DFT results

Compound & Space group & Theory & Remark & Energy of mixing from MoAl5 and MoCu5 in the R32 structure [meV/atom] \\
\hline
MoAlCu4 & C2 & HSE06 hybrid DFT & doubtful & -26.39 \\
MoAl3Cu2 & Imm2 & r2SCAN meta-GGA & doubtful: it includes the strain energy of another functional's geometry & -187.2 \\